Simulation summary

## Cu9Ga2Ge (P4/mmm)
DFT-r2SCAN results
unscreened free-carrier plasma energy ħω_p: 7.86 eV
minimum unscreened plasma energy over polarizations: 7.55 eV
position of the lowest plasmon resonance: 16.62 eV
−ε_1/ε_2 at 633 nm: 1.7
percentage of solar radiation absorbed by an opaque slab: 21 %
visible transmittance T_vis at a film thickness of 10 nm: 36 %